Calculated properties

When SrCaNd₂Co₄ (0001) (#156) is calculated with r²SCAN, the specific surface energy is 0.40 J/m².

We ran r²SCAN on the (2-1-19) surface of LiFeAlH6 (R3) (no spin) and found that its specific surface energy is 0.78 J/m².

We ran r²SCAN+U on the (100) surface of KAgNiF6 (F-43m) and found that its specific surface energy is 0.53 J/m².

When LiZnIn₃Bi₄ (111) (#111) is calculated with r²SCAN+rVV10, the specific surface energy is 0.52 J/m².

We ran r²SCAN on the (110) surface of PdTiO4 (Cmmm) and found that its specific surface energy is 1.36 J/m².

When rubidium stannate (311) (#63) is calculated with r²SCAN, the specific surface energy is 0.49 J/m².

We ran r²SCAN+rVV10 on GdBrCl (0001) (#186) and found that its specific surface energy is 0.11 J/m².

We ran r²SCAN on the (310) surface of Fe5Be5GaSi4 (I4) (no spin) and found that its specific surface energy is 1.93 J/m².

We ran r²SCAN on diboron trioxide-I (101̄0) and found that its specific surface energy is 0.63 J/m². When B2O3 (phase not stated) is measured, the mean surface energy is 0.096 J/m² (solid).

When Li₃In₃Sn₅ (221) (#111) is calculated with r²SCAN+rVV10, the specific surface energy is 0.67 J/m².

When the (110) surface of Hg2AuInTe4 (I-42m) is calculated with r²SCAN+rVV10, the specific surface energy is 0.31 J/m².

When MnRuSi (202̄1) (#189) is calculated with r²SCAN, the specific surface energy is 2.16 J/m².

We ran r²SCAN on MnCoAs (101̄1) (#189) and found that its specific surface energy is 1.07 J/m².

When Sr₃MgAs₆O₁₈I₂ (0001) (#143) is calculated with r²SCAN+rVV10, the specific surface energy is 0.08 J/m².

We ran r²SCAN on the (310) surface of A15 Nb3Al (Pm-3n) and found that its specific surface energy is 2.24 J/m².

We ran r²SCAN on LiLu(NO₃)₄ (012) (#1) and found that its specific surface energy is 0.08 J/m².

We ran r²SCAN on Sr₇Sn(BO₃)₆ (43̄1̄1) (#148) (remark: may be polar) and found that its specific surface energy is 1.06 J/m².

When La₃Rh₂Ge₄ (001) (#12) is calculated with r²SCAN, the specific surface energy is 0.95 J/m².

When orthorhombic gadolinium molybdate (110) is calculated with r²SCAN (remark: perhaps lowered by a distortion), the specific surface energy is 0.56 J/m².

We ran r²SCAN on Fe₄Ir (110) (#87) and found that its specific surface energy is 2.66 J/m².

When KTiTe₂ (010) (#8) is calculated with r²SCAN+rVV10, the specific surface energy is 0.41 J/m².

When the (20-3) surface of Ti5O7 (C2/m) is calculated with r²SCAN, the specific surface energy is 1.00 J/m².

When Na₂CdZnBr₄ (101) (#121) is calculated with r²SCAN, the specific surface energy is 0.03 J/m².

When LuCoC (210) (#123) is calculated with r²SCAN, the specific surface energy is 1.81 J/m².

We ran r²SCAN+rVV10 on InSn₂Sb (201) (#59) (remark: perhaps lowered by a distortion) and found that its specific surface energy is 0.60 J/m².

When Mn₃Ge (210) (#223) is calculated with r²SCAN, the specific surface energy is 1.25 J/m².

When MgBeSi (100) (#216) is calculated with r²SCAN, the specific surface energy is 1.26 J/m².

We ran r²SCAN+rVV10 on AgCu₂AsS₄ (102) (#121) and found that its specific surface energy is 0.52 J/m².

We ran r²SCAN on the (331) surface of Mn2NiZn (Fm-3m) and found that its specific surface energy is 1.71 J/m².

We ran r²SCAN+rVV10 on ScHfMnCo₃ (213̄1) (#160) and found that its specific surface energy is 2.55 J/m².

When LiMgHf₂Ir₂AlSn (011̄2) (#160) is calculated with r²SCAN (remark: may be polar), the specific surface energy is 1.80 J/m².

When Mg₂Pd₂H (001) (#64) is calculated with r²SCAN, the specific surface energy is 1.16 J/m².